Relaxed structures from a DFT study of these cases:
- C on Si's site with added H near the interface of nitrided SiO2 on 4H-SiC(11-20)
- C on Si's site near the interface of nitrided SiO2 on 4H-SiC(11-20)

They can include metastable forms and reference structures, such as a clean host or a free molecule. Learned potentials proposed many of the starting structures, and made any amorphous part.

A periodic cell (C69H5N12O60Si106, charge -1), relaxed in r2SCAN:
252
Lattice="10.6618 0 0 0 10.0772 0 0.2082 1.0451 27.3764" pbc="T T T"
Si 2.629 0.176 0.601
C 2.718 2.137 0.563
Si 0.941 2.886 0.639
Si 8.013 0.408 0.729
Si 9.943 5.392 0.686
Si 6.195 7.822 0.716
C 6.3 9.696 0.704
Si 6.262 2.859 0.789
Si 4.584 5.293 0.782
Si 0.929 7.847 0.772
N 0.999 9.611 0.85
N 7.848 2.158 0.911
N 0.869 4.649 0.851
N 6.207 4.612 0.899
N 4.62 7.045 0.904
N 10.003 7.143 0.901
C 0.035 2.132 2.132
C 8.928 4.673 2.125
C 3.613 9.664 2.126
Si 0.07 0.243 2.174
Si 5.371 0.268 2.204
C 5.341 2.151 2.247
Si 3.576 2.749 2.207
Si 8.905 2.782 2.181
C 3.576 4.647 2.219
Si 1.812 5.277 2.206
Si 7.158 5.289 2.204
C 1.869 7.159 2.217
C 7.199 7.176 2.155
Si 3.641 7.758 2.21
Si 8.974 7.804 2.187
C 8.957 9.706 2.158
Si 2.713 0.222 3.714
Si 8.063 0.252 3.741
C 2.687 2.122 3.726
Si 0.911 2.756 3.726
C 0.927 4.649 3.747
Si 9.814 5.287 3.733
Si 6.291 7.802 3.74
C 0.932 9.691 3.739
C 6.28 9.694 3.73
C 8.057 2.155 3.752
Si 6.264 2.771 3.769
C 6.278 4.665 3.76
Si 4.487 5.278 3.766
C 4.51 7.179 3.764
C 9.823 7.188 3.753
Si 0.95 7.798 3.757
Si 0.054 0.242 5.287
Si 5.388 0.241 5.28
C 0.042 2.136 5.274
C 5.374 2.136 5.289
Si 3.592 2.753 5.28
Si 8.931 2.764 5.297
C 3.595 4.643 5.288
C 8.931 4.654 5.275
Si 1.817 5.276 5.289
Si 7.155 5.285 5.298
C 1.833 7.173 5.285
C 7.167 7.18 5.28
Si 3.612 7.799 5.293
Si 8.941 7.803 5.296
C 3.608 9.688 5.262
C 8.938 9.692 5.279
C 2.708 2.134 6.817
C 8.041 2.139 6.832
Si 0.932 2.759 6.822
Si 6.262 2.762 6.832
C 0.931 4.647 6.82
C 6.265 4.651 6.827
Si 4.487 5.277 6.83
Si 9.819 5.282 6.827
C 4.494 7.174 6.822
C 9.825 7.177 6.828
Si 0.94 7.799 6.825
Si 6.271 7.799 6.827
C 0.94 9.688 6.824
C 6.272 9.687 6.815
Si 2.717 10.318 6.818
Si 8.049 10.321 6.829
C 1.826 7.174 8.347
C 5.375 2.134 8.355
C 10.706 2.135 8.355
Si 3.598 2.758 8.368
Si 8.929 2.761 8.381
C 3.595 4.647 8.355
C 8.928 4.648 8.36
Si 1.818 5.279 8.362
Si 7.152 5.28 8.372
C 7.158 7.172 8.357
Si 3.606 7.797 8.364
Si 8.931 7.798 8.374
C 3.606 9.687 8.352
C 8.939 9.689 8.362
Si 5.386 10.315 8.362
Si 10.714 10.319 8.375
C 2.704 2.133 9.904
C 8.041 2.141 9.921
Si 0.925 2.756 9.905
Si 6.26 2.758 9.901
C 0.921 4.644 9.888
C 6.261 4.648 9.898
Si 4.487 5.278 9.898
Si 9.806 5.277 9.913
C 4.499 7.174 9.887
C 9.815 7.172 9.907
Si 0.929 7.798 9.886
Si 6.281 7.79 9.917
C 0.944 9.688 9.915
C 6.285 9.677 9.882
Si 2.724 10.317 9.908
Si 8.056 10.321 9.915
C 5.38 2.115 11.413
C 10.703 2.135 11.439
C 3.596 4.646 11.417
Si 1.814 5.271 11.422
C 1.819 7.175 11.381
Si 3.592 7.795 11.418
C 3.623 9.692 11.436
C 8.943 9.699 11.442
Si 5.418 10.294 11.428
Si 8.919 2.748 11.493
Si 3.595 2.759 11.45
C 8.915 4.654 11.459
Si 7.131 5.275 11.462
C 7.159 7.17 11.46
Si 8.936 7.816 11.458
Si 10.726 10.315 11.482
C 4.46 7.162 12.936
C 2.668 2.153 13.025
Si 0.892 2.745 13.006
Si 6.248 2.734 12.974
C 6.227 4.589 12.984
C 0.904 4.652 12.966
Si 4.464 5.282 12.98
Si 9.807 5.348 12.982
C 9.887 7.284 13.012
Si 1.012 7.815 12.952
C 6.311 9.655 12.975
Si 2.744 10.344 12.99
C 8.037 2.104 13.083
Si 6.233 7.722 13.054
C 1.008 9.7 13.055
Si 8.115 10.241 13.062
N 5.209 2.122 14.241
N 2.001 7.116 14.207
N 10.603 2.035 14.331
N 3.473 4.624 14.305
C 9.274 7.969 14.297
N 9.196 9.504 14.3
Si 1.866 5.39 14.398
N 6.744 6.952 14.445
H 8.234 7.691 14.382
Si 3.578 7.806 14.444
Si 5.37 10.444 14.375
Si 3.643 2.873 14.457
C 8.958 4.755 14.544
Si 7.098 5.342 14.49
C 3.675 9.674 14.475
Si 9.018 2.824 14.563
Si 10.691 10.351 14.56
H 3.15 10.024 15.374
O 9.881 7.366 15.481
O 6.403 10.195 15.587
O 0.883 5.211 15.706
H 8.475 2.328 15.848
O 6.497 4.598 15.829
Si 9.966 5.731 15.802
O 4.061 7.279 15.9
O 3.144 2.501 15.987
O 0.555 9.954 16.087
O 4.16 4.652 17.123
Si 5.761 4.956 17.196
Si 6.411 10.001 17.156
O 9.508 5.442 17.344
Si 3.325 3.306 17.397
Si 4.664 7.528 17.362
O 5.885 6.502 17.638
O 5.175 9.05 17.555
O 7.81 9.371 17.599
Si 0.591 9.974 17.715
O 6.355 1.361 17.856
O 1.889 3.611 18.039
O 0.432 1.436 18.158
O 6.365 3.977 18.333
O 2.002 9.408 18.283
O 4.167 2.486 18.532
O 3.499 7.286 18.472
O 10.116 9.17 18.576
Si 5.776 2.541 18.759
Si 9.864 5.16 18.887
Si 0.899 2.735 18.961
Si 8.563 9.334 19.011
O 10.233 3.618 19.219
O 0.481 6.07 19.321
Si 2.816 8.468 19.326
O 7.92 8.098 19.834
O 8.643 5.572 19.884
O 4.029 9.27 20.037
O 8.285 10.64 19.953
O 1.697 2.325 20.311
O 6.254 2.324 20.276
O 1.863 7.895 20.516
Si 0.705 6.803 20.745
Si 8.473 6.922 20.773
Si 7.207 1.222 20.975
O 9.951 7.437 21.239
Si 4.569 9.807 21.45
O 6.158 10.161 21.494
O 3.711 1.07 21.709
Si 2.325 1.885 21.714
O 1.057 5.721 21.91
O 7.51 6.665 22.042
O 8.057 1.984 22.134
O 1.184 0.997 22.465
O 2.676 3.174 22.639
O 9.696 4.126 22.644
O 4.283 8.659 22.559
O 7.016 4.255 22.935
Si 8.332 3.302 23.038
Si 0.192 5.168 23.164
Si 6.853 5.835 23.279
O 5.312 6.349 23.52
Si 4.938 7.921 23.832
O 10.18 6.373 23.978
O 6.392 8.562 24.063
Si 1.028 10.861 24.059
Si 2.325 3.401 24.198
O 1.21 4.553 24.251
O 10.138 10.747 24.43
O 1.906 9.599 24.518
O 8.586 2.815 24.574
O 7.683 6.014 24.672
O 1.655 2.069 24.822
O 8.893 8.279 25.047
O 7.566 10.545 25.017
O 3.61 3.755 25.093
Si 9.097 6.677 25.117
O 4.005 8.231 25.135
Si 8.9 1.358 25.193
Si 7.437 8.956 25.201
Si 2.844 9.181 25.767
Si 4.042 4 26.626
O 9.531 6.136 26.58
O 6.913 8.413 26.625
O 3.388 10.498 26.612
O 9.173 1.333 26.781
O 5.594 3.48 26.834
H 0.408 3.622 26.779
O 4.111 5.628 26.846
O 1.879 8.377 26.789
H 5.967 11.087 27.19

A periodic cell (C69H5N12O60Si106, charge -1), relaxed in r2SCAN:
252
Lattice="10.6618 0 0 0 10.0772 0 0.2082 1.0451 27.3764" pbc="T T T"
Si 2.628 0.171 0.604
C 2.717 2.132 0.565
Si 0.941 2.881 0.641
Si 8.012 0.402 0.732
Si 9.944 5.387 0.688
Si 6.194 7.816 0.718
C 6.299 9.69 0.704
Si 6.261 2.853 0.789
Si 4.582 5.287 0.784
Si 0.929 7.842 0.776
N 7.847 2.152 0.91
N 0.869 4.644 0.853
N 6.206 4.606 0.9
N 4.619 7.039 0.906
N 10.003 7.137 0.902
N 0.999 9.606 0.851
C 0.034 2.127 2.134
C 8.927 4.667 2.126
C 3.613 9.659 2.128
Si 0.069 0.238 2.176
Si 5.37 0.263 2.205
C 5.341 2.146 2.247
Si 3.576 2.745 2.209
Si 8.905 2.777 2.183
C 3.576 4.642 2.221
Si 1.812 5.272 2.209
Si 7.158 5.283 2.204
C 1.868 7.153 2.221
C 7.199 7.17 2.155
Si 3.64 7.752 2.212
Si 8.973 7.798 2.188
C 8.956 9.7 2.158
Si 2.713 0.217 3.716
Si 8.063 0.246 3.741
C 2.687 2.116 3.728
Si 0.911 2.751 3.729
C 0.927 4.644 3.749
Si 9.814 5.281 3.735
Si 6.291 7.797 3.741
C 0.932 9.685 3.74
C 6.28 9.689 3.729
C 8.057 2.149 3.752
Si 6.264 2.765 3.77
C 6.277 4.659 3.761
Si 4.487 5.273 3.769
C 4.509 7.174 3.766
C 9.823 7.183 3.753
Si 0.95 7.792 3.762
Si 0.054 0.236 5.289
Si 5.388 0.236 5.279
C 0.043 2.131 5.276
C 5.374 2.131 5.29
Si 3.592 2.748 5.283
Si 8.931 2.758 5.298
C 3.596 4.638 5.291
C 8.931 4.648 5.276
Si 1.818 5.271 5.294
Si 7.156 5.28 5.299
C 1.832 7.168 5.291
C 7.167 7.174 5.278
Si 3.612 7.794 5.297
Si 8.942 7.797 5.297
C 3.607 9.683 5.263
C 8.939 9.686 5.278
C 2.709 2.129 6.82
C 8.042 2.133 6.831
Si 0.933 2.754 6.826
Si 6.263 2.756 6.832
C 0.933 4.643 6.825
C 6.265 4.646 6.828
Si 4.486 5.273 6.834
Si 9.821 5.277 6.828
C 4.493 7.169 6.827
C 9.825 7.17 6.827
Si 0.941 7.793 6.836
Si 6.271 7.794 6.824
C 0.941 9.682 6.823
C 6.272 9.682 6.812
Si 2.716 10.313 6.819
Si 8.05 10.314 6.827
C 5.375 2.13 8.356
C 10.709 2.129 8.359
Si 3.597 2.755 8.371
Si 8.932 2.752 8.38
C 3.595 4.642 8.36
C 8.929 4.64 8.36
Si 1.818 5.278 8.371
Si 7.155 5.275 8.37
C 1.822 7.171 8.362
C 7.16 7.168 8.35
Si 3.599 7.793 8.37
Si 8.938 7.79 8.375
C 3.606 9.684 8.352
C 8.941 9.681 8.357
Si 5.383 10.313 8.356
Si 10.718 10.31 8.376
C 2.708 2.13 9.91
C 8.041 2.128 9.916
Si 0.928 2.756 9.911
Si 6.264 2.753 9.899
C 0.929 4.642 9.899
C 6.261 4.642 9.897
Si 4.485 5.278 9.901
Si 9.813 5.268 9.911
C 4.49 7.172 9.893
C 9.82 7.16 9.906
Si 0.942 7.786 9.932
Si 6.265 7.79 9.893
C 0.946 9.68 9.911
C 6.282 9.677 9.873
Si 2.722 10.31 9.909
Si 8.057 10.309 9.908
C 5.388 2.126 11.422
C 10.701 2.131 11.437
C 3.603 4.648 11.427
C 8.912 4.633 11.45
Si 1.815 5.291 11.442
Si 7.139 5.274 11.444
C 1.818 7.184 11.45
C 7.143 7.168 11.418
Si 3.583 7.786 11.441
Si 8.928 7.792 11.447
C 3.63 9.688 11.434
C 8.948 9.678 11.428
Si 5.413 10.3 11.414
Si 8.921 2.73 11.484
Si 3.596 2.761 11.456
Si 10.735 10.312 11.47
C 2.68 2.151 13.03
Si 0.892 2.719 13.016
Si 6.265 2.733 12.984
C 0.909 4.627 12.975
C 6.248 4.62 13.005
Si 4.464 5.276 12.987
Si 9.813 5.314 12.967
C 4.509 7.155 12.969
C 9.814 7.196 12.956
Si 6.265 7.764 12.974
C 1.01 9.74 13.015
C 6.306 9.658 12.958
Si 8.122 10.2 13.04
Si 2.738 10.344 12.973
C 8.042 2.076 13.075
Si 0.896 7.866 13.123
N 2.022 7.093 14.248
N 10.609 1.996 14.341
N 5.227 2.119 14.256
N 3.485 4.616 14.315
N 7.018 7.017 14.346
C 9.884 8.054 14.26
N 9.171 9.427 14.278
Si 1.869 5.373 14.402
Si 3.582 7.805 14.448
Si 5.362 10.435 14.366
Si 3.65 2.865 14.459
C 8.979 4.684 14.54
Si 7.193 5.309 14.474
C 3.665 9.674 14.464
Si 10.679 10.274 14.545
Si 9.034 2.761 14.556
H 7.611 7.585 14.941
H 3.141 10.032 15.361
O 9.668 7.27 15.481
O 6.386 10.124 15.578
O 0.879 5.191 15.711
H 8.461 2.275 15.834
O 6.487 4.741 15.831
Si 9.957 5.671 15.8
O 4.178 7.301 15.879
O 3.16 2.506 15.996
O 0.539 9.928 16.095
O 4.158 4.674 17.134
Si 5.75 5.006 17.219
Si 6.399 10.018 17.158
O 9.484 5.391 17.341
Si 3.329 3.318 17.401
Si 4.656 7.567 17.384
O 5.155 9.091 17.597
O 7.787 9.37 17.605
O 5.872 6.542 17.699
Si 0.572 9.981 17.714
O 6.368 1.404 17.8
O 1.891 3.607 18.047
O 0.404 1.445 18.146
O 6.379 3.999 18.314
O 1.984 9.444 18.309
O 3.451 7.311 18.439
O 4.182 2.504 18.533
O 10.102 9.167 18.577
Si 5.792 2.56 18.739
Si 9.849 5.146 18.889
Si 0.894 2.728 18.962
Si 8.551 9.326 19.014
O 10.236 3.615 19.242
O 0.457 6.075 19.308
Si 2.789 8.48 19.331
O 7.905 8.089 19.832
O 8.625 5.562 19.881
O 4.017 9.249 20.049
O 8.278 10.634 19.952
O 1.697 2.302 20.304
O 6.27 2.325 20.252
O 1.842 7.89 20.514
Si 0.684 6.796 20.738
Si 8.456 6.912 20.772
Si 7.203 1.22 20.972
O 9.932 7.428 21.238
Si 4.562 9.798 21.455
O 6.149 10.163 21.487
O 3.706 1.062 21.711
Si 2.319 1.876 21.715
O 1.041 5.709 21.897
O 7.493 6.655 22.04
O 8.048 1.98 22.134
O 1.18 0.988 22.466
O 2.671 3.167 22.636
O 9.687 4.12 22.644
O 4.283 8.652 22.566
O 7.006 4.247 22.939
Si 8.324 3.296 23.042
Si 0.184 5.161 23.16
Si 6.845 5.827 23.285
O 5.305 6.341 23.529
Si 4.936 7.914 23.84
O 10.177 6.368 23.974
O 6.393 8.553 24.064
Si 1.025 10.855 24.061
Si 2.322 3.397 24.196
O 1.207 4.549 24.243
O 10.134 10.741 24.43
O 1.905 9.594 24.521
O 8.581 2.808 24.575
O 7.682 6.007 24.671
O 1.65 2.066 24.821
O 8.892 8.273 25.048
O 7.564 10.538 25.017
O 3.605 3.751 25.093
Si 9.097 6.671 25.118
O 4.004 8.227 25.141
Si 8.897 1.351 25.196
Si 7.436 8.948 25.204
Si 2.843 9.178 25.771
Si 4.04 3.995 26.627
O 9.534 6.13 26.579
O 6.911 8.406 26.626
O 3.387 10.496 26.613
O 9.171 1.326 26.782
O 5.592 3.475 26.833
H 0.409 3.617 26.78
O 4.109 5.623 26.847
O 1.878 8.373 26.792
H 5.967 11.081 27.19

A periodic cell (C69H5N12O60Si106, charge -1), relaxed in r2SCAN:
252
Lattice="10.6618 0 0 0 10.0772 0 0.2082 1.0451 27.3764" pbc="T T T"
Si 2.627 0.163 0.604
C 2.714 2.123 0.561
Si 0.937 2.872 0.64
Si 8.01 0.394 0.728
Si 9.942 5.378 0.688
Si 6.187 7.809 0.713
C 6.296 9.683 0.7
Si 6.258 2.844 0.784
Si 4.578 5.278 0.781
Si 0.931 7.832 0.776
N 7.844 2.144 0.907
N 0.867 4.635 0.852
N 6.202 4.597 0.893
N 4.613 7.03 0.905
N 10.004 7.128 0.902
N 0.998 9.596 0.851
C 0.031 2.117 2.132
C 8.924 4.658 2.123
C 7.195 7.161 2.147
C 3.609 9.649 2.127
Si 0.066 0.227 2.176
Si 5.367 0.254 2.201
C 5.337 2.136 2.242
Si 3.572 2.735 2.206
Si 8.901 2.767 2.179
C 3.572 4.632 2.218
Si 1.808 5.262 2.209
Si 7.154 5.274 2.198
C 1.864 7.143 2.225
Si 3.635 7.742 2.213
Si 8.97 7.789 2.187
C 8.953 9.69 2.156
Si 2.708 0.206 3.717
Si 8.058 0.235 3.739
C 2.682 2.106 3.725
C 8.053 2.139 3.748
Si 0.907 2.74 3.728
C 0.923 4.633 3.748
Si 9.81 5.271 3.733
Si 6.285 7.787 3.732
C 0.927 9.674 3.743
C 6.275 9.679 3.724
Si 6.26 2.755 3.764
C 6.273 4.649 3.753
Si 4.482 5.262 3.766
C 4.503 7.163 3.767
C 9.817 7.172 3.756
Si 0.944 7.781 3.767
Si 0.048 0.225 5.293
Si 5.381 0.226 5.274
C 5.369 2.12 5.282
C 10.7 2.119 5.276
Si 3.587 2.737 5.279
Si 8.927 2.748 5.294
C 3.591 4.627 5.287
C 8.927 4.638 5.272
Si 1.812 5.258 5.294
Si 7.151 5.269 5.29
C 1.822 7.157 5.301
C 7.159 7.163 5.266
Si 3.602 7.782 5.299
Si 8.933 7.786 5.301
C 3.6 9.672 5.264
C 8.932 9.674 5.278
C 2.703 2.117 6.817
C 8.038 2.121 6.824
Si 0.928 2.741 6.826
Si 6.259 2.745 6.823
C 0.929 4.63 6.824
C 6.261 4.633 6.815
Si 4.482 5.26 6.829
Si 9.817 5.264 6.827
C 4.479 7.158 6.832
C 9.813 7.158 6.841
Si 0.925 7.78 6.849
Si 6.261 7.783 6.805
C 0.931 9.669 6.834
C 6.263 9.671 6.805
Si 2.706 10.301 6.822
Si 8.043 10.302 6.827
C 5.367 2.118 8.341
C 7.143 7.155 8.321
Si 5.37 10.306 8.345
C 10.706 2.115 8.362
Si 3.593 2.741 8.367
Si 8.928 2.744 8.373
C 3.592 4.629 8.354
C 8.932 4.635 8.355
Si 1.814 5.26 8.372
Si 7.153 5.261 8.354
C 1.796 7.156 8.389
Si 3.568 7.781 8.373
Si 8.924 7.775 8.396
C 3.592 9.671 8.357
C 8.934 9.663 8.361
Si 10.71 10.296 8.391
Si 6.211 7.784 9.828
C 2.71 2.114 9.913
C 8.035 2.11 9.895
Si 0.929 2.735 9.916
Si 6.262 2.74 9.88
C 0.939 4.628 9.897
C 6.262 4.622 9.873
Si 9.817 5.247 9.925
Si 4.488 5.26 9.893
C 4.441 7.157 9.898
C 0.941 9.66 9.939
C 6.261 9.67 9.86
Si 2.716 10.293 9.922
Si 8.048 10.302 9.9
C 9.803 7.151 9.967
Si 0.92 7.774 9.968
C 7.063 7.15 11.289
C 5.383 2.118 11.406
C 10.714 2.093 11.444
Si 8.935 2.734 11.445
C 3.625 4.645 11.429
C 8.946 4.597 11.427
Si 1.823 5.247 11.449
Si 7.168 5.255 11.406
C 8.935 9.68 11.438
Si 5.399 10.298 11.407
Si 3.601 2.749 11.457
C 1.784 7.16 11.528
Si 3.606 7.772 11.49
Si 8.789 7.796 11.46
C 3.612 9.667 11.461
Si 10.721 10.273 11.501
C 0.954 4.594 12.949
Si 6.37 7.77 12.9
C 6.319 9.67 12.934
C 2.697 2.117 13.039
C 8.034 2.127 12.999
Si 0.919 2.723 12.998
Si 6.278 2.744 12.95
C 6.293 4.61 12.979
Si 4.53 5.257 12.985
Si 9.813 5.308 13.042
C 4.611 7.143 13.027
Si 2.726 10.316 13.017
Si 8.081 10.322 12.997
C 0.973 9.672 13.12
C 8.9 7.037 13.157
Si 1.058 7.785 13.235
N 7.581 7.027 13.944
C 10.192 7.017 13.945
N 5.274 2.104 14.25
N 10.632 2.04 14.326
N 3.56 4.576 14.296
Si 1.946 5.305 14.396
Si 7.328 5.349 14.384
N 2.178 7.043 14.356
N 9.008 9.883 14.395
Si 5.383 10.42 14.358
Si 9.008 2.712 14.528
Si 3.694 2.836 14.455
Si 3.715 7.788 14.521
C 3.691 9.657 14.482
C 9.012 4.569 14.581
Si 10.638 10.386 14.58
H 8.726 9.046 14.896
O 10.049 7.046 15.398
H 3.191 10.008 15.396
O 6.353 10.029 15.586
O 1.026 4.944 15.71
O 6.453 5.156 15.739
H 8.426 2.196 15.785
Si 10.112 5.445 15.809
O 4.382 7.369 15.948
O 3.214 2.502 16
O 0.486 9.916 16.094
O 4.213 4.703 17.106
Si 5.793 5.099 17.184
Si 6.471 10.01 17.16
Si 3.405 3.335 17.39
O 9.631 5.252 17.362
Si 4.732 7.618 17.498
O 7.876 9.363 17.569
O 6.494 1.417 17.738
O 5.253 9.127 17.741
Si 0.579 10.002 17.712
O 5.885 6.551 17.886
O 0.421 1.474 18.123
O 1.982 3.591 18.086
O 6.512 3.996 18.118
O 2.007 9.484 18.276
O 4.307 2.533 18.49
O 3.469 7.378 18.481
Si 5.919 2.594 18.648
O 10.152 9.168 18.602
Si 9.94 5.109 18.93
Si 0.979 2.703 18.983
Si 8.592 9.316 19.007
O 0.513 6.089 19.336
Si 2.783 8.552 19.348
O 10.356 3.605 19.36
O 7.931 8.075 19.803
O 8.679 5.548 19.869
O 8.321 10.624 19.939
O 3.968 9.375 20.07
O 6.398 2.397 20.168
O 1.804 2.198 20.282
O 1.833 7.96 20.526
Si 0.709 6.832 20.758
Si 8.477 6.9 20.752
Si 7.256 1.26 20.934
O 9.939 7.434 21.241
O 6.172 10.229 21.443
Si 4.59 9.848 21.472
Si 2.351 1.867 21.745
O 3.764 1.102 21.847
O 1.079 5.761 21.929
O 7.5 6.646 22.009
O 8.097 2.004 22.108
O 1.194 0.979 22.468
O 4.336 8.652 22.533
O 2.622 3.201 22.63
O 9.711 4.158 22.654
O 7.027 4.248 22.932
Si 8.355 3.312 23.034
Si 0.208 5.199 23.177
Si 6.862 5.83 23.268
O 5.323 6.343 23.519
Si 4.957 7.918 23.825
O 10.198 6.408 23.985
O 6.414 8.555 24.05
Si 1.024 10.853 24.063
Si 2.309 3.409 24.202
O 1.212 4.576 24.273
O 10.133 10.735 24.424
O 1.903 9.594 24.527
O 8.601 2.811 24.565
O 7.702 6.02 24.651
O 1.638 2.073 24.817
O 7.561 10.548 25.015
O 3.606 3.74 25.087
Si 9.106 6.687 25.121
O 4.013 8.236 25.117
O 8.897 8.288 25.072
Si 8.9 1.353 25.191
Si 7.437 8.958 25.204
Si 2.85 9.174 25.769
Si 4.038 3.985 26.623
O 9.53 6.126 26.579
O 6.891 8.406 26.614
O 3.39 10.492 26.611
O 9.172 1.323 26.778
O 5.59 3.466 26.828
H 0.403 3.609 26.781
O 4.105 5.615 26.843
O 1.89 8.365 26.794
H 5.964 11.075 27.187
